Calculated properties

Compound & Case & Method & Remark & net μ$_{spin}$ per cell [Bohr magnetons] & max. atomic spin moment m$_s$ [Bohr magnetons] \\
\hline
stannite Cu$_2$HgGeS$_4$ & substitutional Re impurity at the Cu site, 1 in 8 & r2SCAN+rVV10 & doubtful: the moment doesn't fit the electron count, so bands are partly filled on this k-mesh & 1.186 & 0.476 \\